Q: What does r²SCAN give for the (100) surface of AgSbTe (C2/m)?
A: The work function is 4.49 eV.

Task: estimate the r²SCAN result for the (100) surface of ScW$_{2}$ (#227).
Answer: work function 3.77 eV

Task: estimate the GGA-PBEsol result for the (2$\bar{1}$$\bar{1}$3) surface of SnV$_{8}$ (#148).
Answer: work function 4.72 eV

Q: What does r²SCAN give for the (001) surface of C$_{2}$Hf$_{3}$O (#71)?
A: The work function is 2.00 eV.

Task: estimate the r²SCAN result for the (001) surface of Ba$_{4}$BiS$_{2}$ (#63).
Answer: work function 2.53 eV

Task: estimate the r²SCAN+rVV10 result for the (013) surface of Hf$_{2}$RbSe$_{6}$ (#71).
Answer: work function 4.46 eV

Q: What does r²SCAN give for the (421) surface of Cu$_{3}$Pd$_{4}$ (#12)?
A: The work function is 4.88 eV.

Q: What does r²SCAN give for the (114) surface of NiAl2 (I4/mmm) (no spin)?
A: The work function is 4.64 eV.

Q: What does r²SCAN give for the (105) surface of P$_{2}$Rh$_{2}$Sr (#139)?
A: The work function is 3.24 eV.

Task: estimate the r²SCAN result for the (211) surface of W2B (I4/mcm).
Answer: work function 4.80 eV

Q: What does r²SCAN give for the (110) surface of Mo$_{8}$NbW$_{2}$ (#12)?
A: The work function is 3.91 eV.

Task: estimate the r²SCAN result for the (111) surface of BCSc (#63).
Answer: work function 3.61 eV

Task: estimate the r²SCAN result for the (110) surface of Al$_{2}$Ni$_{5}$Zn (#65) (without spin polarization).
Answer: work function 4.36 eV

Q: What does r²SCAN give for the (11-2) surface of La4MgTi3O12 (P-1)?
A: The work function is 2.77 eV.

Q: What does r²SCAN give for the (101) surface of Li$_{3}$Pd$_{4}$Sb (#139)?
A: The work function is 3.50 eV.

Task: estimate the r²SCAN+rVV10 result for the (310) surface of Y5AuTe4 (I4/m).
Answer: work function 3.24 eV

Q: What does r²SCAN give for the (30$\bar{3}$2) surface of P$_{3}$Pd$_{2}$Sr$_{3}$ (#189)?
A: The work function is 3.54 eV.

Q: What does r²SCAN+rVV10 give for the (110) surface of eta carbide (Fe$_{2}$C)?
A: The work function is 4.23 eV.

Task: estimate the r²SCAN result for the (010) surface of Tc2Co (Cmcm).
Answer: work function 4.13 eV

Q: What does r²SCAN+rVV10 give for the (116) surface of Cu$_{2}$PrSn$_{2}$ (#139)?
A: The work function is 4.03 eV.

Q: What does r²SCAN give for the (111) surface of O$_{6}$OsSr$_{2}$Ta (#12)?
A: The work function is 3.87 eV.

Q: What does r²SCAN give for the (11$\bar{2}$2) surface of BiMn$_{2}$O$_{6}$ (#162)?
A: The work function is 6.44 eV.

Q: What does r²SCAN give for the (0001) surface of C$_{2}$Hf$_{2}$Zr (#166)?
A: The work function is 4.74 eV.

Task: estimate the r²SCAN result for the (101) surface of TaMo2Be2 (P4/mbm).
Answer: work function 3.98 eV

Q: What does GGA-PBEsol give for the (114) surface of NbSiZr (#139)?
A: The work function is 4.04 eV.

Task: estimate the r²SCAN result for the (631) surface of CoFe$_{8}$ (#139).
Answer: work function 4.12 eV

Task: estimate the r²SCAN result for the (010) surface of Ni$_{2}$Sc$_{3}$Si$_{3}$ (#63) (without spin polarization).
Answer: work function 3.29 eV

Q: What does r²SCAN give for the (120) surface of Ga$_{5}$MnV (#65)?
A: The work function is 4.38 eV.

Q: What does r²SCAN give for the (101) surface of Fe$_{8}$Mn (#139)?
A: The work function is 4.08 eV.

Q: What does r²SCAN give for the (201) surface of Nb$_{3}$Si$_{2}$ (#127)?
A: The work function is 4.46 eV.

Q: What does r²SCAN give for the (001) surface of PdTe$_{5}$ (#10)?
A: The work function is 4.59 eV.

Task: estimate the r²SCAN result for the (010) surface of CaCuCd2 (Cmcm).
Answer: work function 2.91 eV